Within r²SCAN, the PScZr2 (0 0 1) surface (Cmcm, #63) (12.5 Å thick layer) is found to have a work function of 3.28 eV.

A (010) film of Pd6AuZn2 (about 11 Å thick ({001} on the underlying tetragonal axes)) was studied in HISS, where its work function equals 4.91 eV.

The (100) surface of SrRu2GeAs (I4mm) (8.5 Å film) was studied in GGA-PBEsol, where its work function equals 4.03 eV.

The (1 1 0) surface plane of zinc selenide (ZnSe) (P42/mnm, #136) (12.1 Å thick layer) was studied in r²SCAN (remark: doubtful: the cell's symmetry or starting geometry may have kept it from a lower structure), where its work function equals 4.88 eV. Measurements on ZnSe (F-43m) find a work function of 4.84 eV.

Within PBEsol+D3(BJ)-ATM, a (100)-oriented slab of AlSi2Zr2 (thickness t ≈ 8 Å (ordered-cell indices), In substitution at the outermost Al sites) is found to have a work function of 4.26 eV.

A (10-10) film of SrAl (about 12 Å thick, with In for the outermost Al) was studied in TM, where its work function equals 2.92 eV.

A 2D sheet of CrO6Pd2 (C2/m, #12) (1L nanosheet) was studied in r2SCAN+rVV10, where its work function equals 7.70 eV.

the 4H-silver (10-11) surface (9.0 Å thick layer) was studied in r²SCAN (remark: doubtful), where its work function equals 4.34 eV. Measurements on Ag (phase not stated) find a work function of 4.43 eV (approximate, surface-state dependent, photoelectric effect).

The (110) surface of TiTaMoAl (P4mm) (11.5 Å film) was studied in r²SCAN, where its work function equals 4.81 eV.

the Cr2NRh (11-20) surface (R3m, #160) (5.4 Å thick layer) was studied in r2SCAN+rVV10 (remark: doubtful), where its work function equals 4.43 eV.

Within GGA-PBEsol, the (11-20) surface of Sc3HfC2S2 (P3m1) (6.8 Å film) is found to have a work function of 3.23 eV.

the AuCu5Sn6 (11-20) surface (P-31m, #162) (10.8 Å thick layer) was studied in HISS, where its work function equals 4.53 eV.

Within HISS, the In3ScTi3 (10-11) surface (P63/m, #176) (7.8 Å thick layer) is found to have a work function of 3.89 eV.

Within r²SCAN, the (11-20) surface of Sc2SbTe (P63/mmc) (8.2 Å film) is found to have a work function of 3.95 eV.

the CuGa2Pd3 (0 1 0) surface (Ibam, #72) (13.1 Å thick layer) was studied in HSE12s (remark: doubtful), where its work function equals 4.68 eV.

Within LDA, a (001)-oriented slab of CuPt2 (ca. 11 Å thick, outermost platinum exchanged for palladium) is found to have a work function of 5.54 eV.

the CoTi5 (10-10) surface (P63/mmc, #194) (4.7 Å thick layer) was studied in HSE, where its work function equals 3.97 eV.

Within r²SCAN, the (10-10) surface of La3CoAl3Sn2 (P-62m) (19.2 Å film) is found to have a work function of 3.14 eV.

A (110)-oriented slab of InPd2Zr (ca. 7 Å thick, outermost indium exchanged for gallium) was studied in r²SCAN, where its work function equals 4.19 eV.

the Al2MnPd (1 1 0) surface (P4/mmm, #123) (6.0 Å thick layer) was studied in GGA-PBEsol, where its work function equals 4.78 eV.

Within GGA-PBEsol, the BaPd2SbSn (1 0 0) surface (P4/nmm, #129) (4.7 Å thick layer) is found to have a work function of 3.67 eV.

the AlPtY (0 1 0) surface (Pnma, #62) (4.4 Å thick layer) was studied in r²SCAN, where its work function equals 3.71 eV.

Within HSE, the (11-20) surface of TaNb2C2 (R-3m) (9.4 Å film) is found to have a work function of 3.29 eV.

the Ag2Au2Sr (1 0 0) surface (I4/mmm, #139) (8.3 Å thick layer) was studied in HSE, where its work function equals 3.36 eV.

Within HLE16, the Ge3Zr (0 0 1) surface (Cmcm, #63) (9.6 Å thick layer) is found to have a work function of 4.92 eV.

A (010)-oriented slab of CoIr (approximately 8 Å in thickness, {0001}-oriented with respect to the parent hexagonal axes) was studied in r²SCAN (remark: doubtful), where its work function equals 5.20 eV.

the Au3In2Pd (1 0 0) surface (C2/m, #12) (12.0 Å thick layer) was studied in OFR2, where its work function equals 4.36 eV.

the PuRu (1 1 0) surface (Pm-3m, #221) (11.7 Å thick layer) was studied in PBEsol+SOC (remark: doubtful), where its work function equals 3.33 eV.

Within r2SCAN+SOC, the (100) surface of BaPt2GeBi (P21/m) (14.3 Å film) is found to have a work function of 3.58 eV.

The (100) surface of IrPt (P4/nmm) (9.6 Å film) was studied in r2SCAN+SOC, where its work function equals 5.06 eV.

the AlCu2 (0 0 1) surface (Cmcm, #63) (4.2 Å thick layer) was studied in r²SCAN, where its work function equals 4.83 eV.

Within MGGAC, the CSi6Sn3 (0 1 0) surface (Imm2, #44) (5.9 Å thick layer) (remark: doubtful) is found to have a work function of 4.86 eV.